HSE gives Cs2MnCl6 in Fm-3m, No. 225 a computed Eg of 2.28 eV.